HSE06 on r2SCAN geometries gives an extra Al atom in organosilicate glass (SiCOH) with two methyl groups to three Si (charge 0, mean over cells' lowest sites) (remark: not checked against measurements; the glass is a bond-switching model) a solution energy referenced to the isolated Al atom of -1.11 eV.